| formula | system | functional | remark | result |
|---|---|---|---|---|
| α-quartz SiO2(10-10) surface with 7.6 vicinal Si-OH groups per nm² | etch step (*O)2SiF2 + H2O(g) → (*O)SiF2(OH) + *OH (H2O breaking the Si-O back bond; once the site has reacted with 1 HF), 1.31 nm² surface cell | HSE06-D3(BJ)//r²SCAN+rVV10 with a ωB97M-V cluster correction | not checked against measurements | adsorption energy before reaction (negative if bound) -0.67 eV; reaction energy (from the separated reactants to the product) -0.39 eV |
| H-terminated Si(100)-(2×1) with one H per dimer atom | reaction Si-H* + Sb(OEt)3 → Si-Sb(OEt)2* + EtOH (ligand exchange on a hydrogen-ended surface), 1.18 nm² surface cell | r²SCAN+rVV10 | not checked against measurements | adsorption energy before reaction (negative if bound) -0.59 eV; reaction energy (from the separated reactants to the separated products) -0.28 eV; reaction energy (from the separated reactants to the adsorbed products, before desorption) 0.13 eV |
| Ge(100)-(2×1) surface with one OH and one H per dimer (all OH on the same side of the dimer row) | etch step (*Ge)2(*GeH)Ge(OH) + H2O(g) → (*Ge)2Ge(OH)2 + *GeH2 (H2O breaking the Ge-Ge dimer bond), Ge site (starting bonds O 1.80, Ge 2.44, Ge 2.45, Ge 2.51 Å) whose 2.51 Å bond is broken, cell area 1.28 nm² | HSE06-D3(BJ)//r²SCAN+rVV10 with a ωB97M-V cluster correction | not checked against measurements | adsorption energy before reaction (negative if bound) -0.62 eV; reaction energy (from the separated reactants to the product) -0.20 eV |